crystal; system; functional; remark; N 1s core-level shift with respect to N bound to 3 F atoms in gaseous NF₃ [eV]
silicon (100) surface in the 2×1 reconstruction with one chlorine atom bonded to each dimer atom; N atom (bonded to 2 Si of the surface) of reacted NF3 (split into N (on Si) and 3 × F (on Si)), surface coverage 0.85 nm⁻²; PBEsol ΔSCF on r2SCAN+rVV10 geometries; "not checked against measurements; other products may be lower"; -12.70